Computed values

With vdW-DF2, we obtain for acetone adsorbed on Ru(0001), with a quarter layer of O in hcp hollows (2×2) (coverage 0.99 per nm², intact) a shortest bond from adsorbate O to surface Ru of 2.21 Å.

With r²SCAN+rVV10, we obtain for phenol adsorbed on bare RuAl(110) (coverage 1.00 × 10¹⁴ cm⁻², molecular state) a shortest bond from adsorbate O to surface Ru of 2.45 Å, a shortest bond from adsorbate C to surface Al of 2.33 Å, a shortest bond from adsorbate C to surface Ru of 2.18 Å, a largest change in C-C bond length on adsorption of 0.082 Å, a largest change in C-H bond length on adsorption of 0.013 Å and a largest change in O-H bond length on adsorption of 0.011 Å.

With r²SCAN+rVV10, we obtain for EtOH adsorbed on bare RuO2(110) (coverage 0.85 × 10¹⁴ cm⁻², molecular state) (remark: the slab's magnetism is unchecked; the slab's magnetism is probably much exaggerated) a shortest bond from adsorbate O to surface Ru of 2.14 Å, a shortest hydrogen bond (O-H···O, from the adsorbate's H to the acceptor) of 1.87 Å, a largest change in O-H bond length on adsorption of 0.028 Å, a largest change in C-O bond length on adsorption of 0.024 Å and a largest change in C-H bond length on adsorption of 0.018 Å.